| crystal | symmetry | system | method | ground-state q_Bader(Zr) [e] |
|---|---|---|---|---|
| monoclinic hafnium(IV) oxide | P2₁/c | aluminum dopant on a hafnium site neighboring a zirconium dopant on a hafnium site, charge -1, atom: Zr with 7 O at 2.04 to 2.33 Å, part of the defect | DFT-r2SCAN | 2.66 |